Simulation summary

Formula	Space group	System	Theory	Remark	Result
Sc₃Hf₂N₄	#12	(001)-oriented surface, 13.4 Å thick layer	r2SCAN+SOC	-	vacuum work function 3.71 eV
YAgSTe	P21	-	LDA	-	electron band mass 0.42 m₀
NbGa₅Se₉	#1	intermediate pair configuration	AM05	doubtful: it includes the strain energy of another functional's geometry	pair association energy (negative favors association) 0.002 eV
LaNiAl	#14	tin-for-aluminum substitution (Sn_{Al}), sublattice concentration 1/8	r2SCAN+SOC	-	density of states N(E) averaged over approximately E_F ± 0.4 eV 0.538 states/eV per atom
Hf₃Pt₂NiAl₃	#189	-	HSEsol	-	density of states N(E) averaged over approximately E_F ± 0.2 eV 0.190 states/eV per atom
Sr₄BiTe₂Br	#139	-	AM05	-	m_h* (harmonic average over directions) 0.416 m₀
Ag₂CdSiSeTe₃	#8	(010)-oriented surface, 8.8 Å thick layer	r2SCAN	-	E_surf 0.35 J m-2
FeRhNi₂	#139	-	PBEsol+DMFT	-	maximum long-time d-shell magnetic moment in the paramagnetic phase 2.521 Bohr magnetons; instantaneous d-shell moment (maximum over sites) 2.768 Bohr magnetons